Computed values

Mg_{Si}-Mg_{Si} in alpha-quartz SiO2 (space group P3221) (q = -1, S = 1/2, approximately C1 symmetry) was studied in HSE, where its net spin on all the Mg atoms equals 0.00 electrons, its net spin on all the O atoms equals 1.00 electrons and its net spin on all the Si atoms equals 0.01 electrons.